{"compound": "tetragonal beryllium gallium telluride BeGa2Te4", "space_group": "I-4", "system": "+2% biaxial strain in the (001) plane", "method": "r²SCAN", "remark": "doubtful: the result may have an error that comes from the set-up or the analysis", "hole effective mass m_h* harmonically averaged over directions [m₀]": 0.303}
{"compound": "C7F5N", "space_group": "Pc", "method": "rVV10", "remark": "doubtful", "m_e* [m₀]": 5.17}
{"compound": "tetragonal Fe5CoRh2 intermetallic", "space_group": "I4/mmm", "method": "PBEsol", "mean atomic volume [Å³/atom]": 12.1}
{"compound": "1T-SiTe2", "space_group": "P-3m1", "system": "+3% uniaxial strain along [11-20]", "method": "HISS", "remark": "doubtful: the k-mesh, or the interpolation on it, may be too coarse", "DOS near E_F (about ±0.2 eV) [states/eV per atom]": 0.298, "avg. Fermi velocity v_F [10⁵ m/s]": 4.945}